First-principles data

formula & symmetry & case & method & remark & result \\
\hline
CO adsorbed on Al-terminated γ-TiAl(110) & - & - & detailed balance with unit sticking on RPBE//rev-vdW-DF2 & the same calculation in rev-vdW-DF2 missed its lab check on binding energies & log10 k_des (s⁻¹) at 200 °C 7.4; log10 k_des (s⁻¹) at 300 °C 9.0; log10 k_des (s⁻¹) at 400 °C 10.1 \\
gaseous VO2(OH) & - & name: hydroxodioxovanadium & B2GP-PLYP-D3(BJ)//ωB97X-D3(BJ) & not checked against measurements & vertical electron affinity (VEA) 1.47 eV; adiabatic electron affinity (EA_a) 1.91 eV \\
substitutional C at a site 3.0 Å below the Mo(100) surface & - & structural relaxation displaces carbon from the site & rev-vdW-DF2 & - & signed vertical distance of C above the clean slab's top atoms -4.24 angstrom; off-site displacement of C 1.21 angstrom; shortest C–Mo distance 2.14 angstrom; AIM atomic charge q_C -1.20 e; maximal displacement magnitude among host atoms 0.19 angstrom \\
gas-phase reaction Si(CH3)3(N(CH3)2) + Si(OH)(OSiH3)3 → Si(OH)(CH3)3 + Si(OSiH3)3(N(CH3)2) & - & second reactant: a molecular model of a lone silanol; surface modeled: silica & transition-state theory with Eckart tunneling on ωB97M-V//ωB97X-D3(BJ) & not checked against measurements; part of the path wasn't followed, so the barrier may be higher & log10 of the high-pressure-limit rate constant (cm³ molecule⁻¹ s⁻¹) at 100 °C -29.7; log10 of the high-pressure-limit rate constant (cm³ molecule⁻¹ s⁻¹) at 200 °C -27.5; log10 of the high-pressure-limit rate constant (cm³ molecule⁻¹ s⁻¹) at 300 °C -26.0; log10 of the high-pressure-limit rate constant (cm³ molecule⁻¹ s⁻¹) at 400 °C -24.9 \\
β-Si3N4(0001) functionalized with NH2 at 6.0/nm² and NH at 6.0/nm² & - & band of the symmetric N-H stretch of weakly hydrogen-bonded NH2 bonded to Si (5 modes per cell) at the reacting site before the step Mo(CO)6 → Mo(CO)5* + CO, 1.5 nm² supercell & r2SCAN+rVV10 & such values missed their lab check in r2SCAN+rVV10; rough for a hydrogen-bonded group & anharmonic vibrational frequency in the Morse approximation 3340 cm-1 \\
formation of the Zr(NH2)3⁺/NH2⁻ ion pair in electron collisions with free Zr(NH2)4 molecules & - & - & PBE0-D3(BJ)//ωB97X-D3(BJ) & not checked against measurements & minimum energy thermochemically required for the reaction at 0 K 9.28 eV \\
wurtzite-structure Al0.67Sc0.33N containing 2.08 at.% calcium and 2.08 at.% silicon relative to total cations & - & 0 GPa, Al30Sc16SiCaN48 quasirandom supercell, single configuration & r2SCAN+rVV10 & - & effective coordination number of Al 4.0; mean bond length of aluminum atoms 1.909 angstrom; effective coordination number of Sc 4.0; mean bond length of scandium atoms 2.074 angstrom; effective coordination number of Ca 3.9; mean bond length of calcium atoms 2.249 angstrom \\
Si-O bond breaking by H3PO4(aq) in SiO2 modeled as a Si(OSiH3)2Cl-OSiH3 cluster & - & microsolvated by 3 extra waters, 1 mol/L etchant, associative route & r2SCAN-D4/SMD//B3LYP-D4 & this method missed its lab check; the change with temperature is unreliable & log10 of the Eyring rate constant per bond (s⁻¹) at 80 °C and 1 M etchant 0.7; log10 of the Eyring rate constant per bond (s⁻¹) at 160 °C and 1 M etchant 0.6 \\
oxygen-vacancy–nitrogen complex near the amorphous SiO2/amorphous InGaZnO4 interface (model no. 2) & - & a-SiO2 side of interface 2, d = 1.8 Å & HSE06 & one site in one model; shallow levels aren't counted & lowest-formation-energy charge state with the Fermi level at the valence band edge of amorphous InGaZnO4 3 e; stable charge q with the Fermi energy at the amorphous InGaZnO4 conduction-band edge -1 e \\
Al(CH3CH(CH2)CH3)3Cl* decomposition to Al(CH3CH(CH2)CH3)3* + Cl* on the Al termination of RuAl(100) & - & - & harmonic transition-state theory on RPBE//rev-vdW-DF2 & - & log10 of the forward rate coefficient in s⁻¹ at 200 °C 5.2; log10 of the forward rate coefficient in s⁻¹ at 300 °C 6.6; log10 of the forward rate coefficient in s⁻¹ at 400 °C 7.6; log10(k_rev/s⁻¹) at 300 °C, per site at unit coverages 9.4 \\
Mo(110)/amorphous Al2O3/Mo(110) with an excess of 6.2 O atoms nm⁻² & - & model's only Mo atom bonded to 13 Mo in the electrode in a stack & PBEsol on r2SCAN geometries & atoms' shifts narrowly missed their lab check; one small model of the interface; the stack has a lower, rebuilt form & Mo 3d binding-energy shift in the initial-state approximation with respect to the mean peak position in the electrode interior 0.01 eV \\
sublimation 1/2 Ga2(C6H14NO)2(Me)4(s) → GaC8H20NO(g) (C6H14NO has SMILES CNCC(C)(C)C[O-]) & - & molecular solid, space group: P21/c, formula units per primitive cell: 2, packing: hypothetical, from the Al analog & rev-vdW-DF2 & this method missed its lab check on differences between like compounds; this functional's sublimation energies depend on the pseudopotentials & static energy of sublimation ΔE_sub, phonons and molecular vibrations excluded 104.6 kJ/mol; Δ_subH at 298 K (approximated by static Δ_subE − 2RT) 99.7 kJ/mol \\
Pd2Si & P-62m & Pd vacancy, the 3f Pd site & r2SCAN + defect scattering theory & not checked against measurements; the crystal distorts easily, so it may depend on the cell; may depend on the cell's size & average residual resistivity per at.% over crystal directions, dilute limit 13.8 μΩ cm per at.%; residual resistivity increase per at.% of defects along [100], dilute limit 15.0 μΩ cm per at.%; c-axis residual resistivity per atomic percent in the dilute limit 11.5 μΩ cm per at.% \\
amorphous SiO2 with 4.1 OH per nm² & - & band of the Si-O stretch of O bonded to two Si (mixed with the O-Si stretch of SiH3 bonded to O; one mode per cell) at the reacting site after the step O-H* + SiH3(NiPr2) → O-SiH3* + HNiPr2, 1.5 nm² cell & r2SCAN+rVV10 & not checked against measurements; one small patch, and a learned potential made the glass; the product may have lower forms & IR intensity per cell with the field normal to the surface 110 km/mol \\
reaction MoBr2(CO)(g) → MoBr2(g) + CO(g) & - & - & r2SCAN-D4//ωB97X-D3(BJ) & not checked against measurements & bond dissociation energy at 0 K 1.33 eV \\
gas-phase dissociative electron attachment e⁻ + ZnMe(iPr) → ZnMe⁻ + iPr & - & - & r2SCAN-D4//ωB97X-D3(BJ) & not checked against measurements & minimum energy thermochemically required for the reaction at 0 K 1.68 eV \\